Q: What does r2SCAN meta-GGA give for TiPdGe (P6$_3$mc, #186)?
A: The heat of formation is -0.66 eV/atom.

Q: What does r2SCAN meta-GGA give for Rb2CoNp3O12 (R-3m)?
A: The heat of formation is -2.54 eV/atom.